First-principles data

Q: What does optB88-vdW give for AgIn2Ga (Cm) (on the lattice of AgIn2Sn)?
A: The density of states N(E) averaged over approximately EF ± 0.2 eV is 0.408 states/eV per atom and the mean magnitude of the group velocity on the Fermi surface is 9.554 10⁵ m/s.

Q: What does AM05 give for SrIrFeB2 (I-4m2, tetragonal)?
A: The net magnetic moment μ is 0.1 μ_B/atom.